With LDA, we obtain for the neutral point defect Mo_S in MoSeS in #164 (biaxially strained by +3.6% in the (0001) plane (ordered-cell indices), supercell of 24 atoms) (remark: doubtful: the cells may differ in a second way, such as a distortion that only some of them made, so their differences needn't come from the stated change) a calculated energy gap between occupied and unoccupied states of 0.000 eV.

Calculations on B substituting for C (site 5 of 5) in SnSi4C5 in R3m (20% B) with PBE yield a calculated energy gap between occupied and unoccupied states of 0.000 eV.